{"compound": "clean (010)-oriented NiSi surface (Pnma convention, b shorter than a and c)", "system": "intact adsorbed TiI4, coverage 0.89 per nm²", "method": "r2SCAN on r2SCAN+rVV10 geometries", "remark": "the thin slab distorts; the surface is metastable, as it has a lower form; partly dissociated, with a bond stretched by over 18%; at best metastable, as a reacted form is lower", "work function with the adsorbate present [eV]": 4.83}
{"compound": "O-covered W(110) (0.50 ML, threefold sites, 2×1)", "system": "adsorbed product of the step SiMe3(NMe2) → SiMe3* + NMe2*, coverage 0.88 per nm²", "method": "r2SCAN on r2SCAN+rVV10 geometries", "remark": "the product may have lower forms", "work function with the adsorbate present [eV]": 3.88}
{"compound": "(2×2)-O_hcp/Ru(0001) at θ_O = 0.25", "system": "intact adsorbed CF, coverage 0.99 per nm²", "method": "r2SCAN on r2SCAN+rVV10 geometries", "remark": "at best metastable, as a reacted form is lower", "work function with the adsorbate present [eV]": 5.41}
{"compound": "pristine TiN (100) facet", "system": "intact adsorbed HCHO, coverage 0.86 per nm²", "method": "r2SCAN on r2SCAN+rVV10 geometries", "work function with the adsorbate present [eV]": 3.28}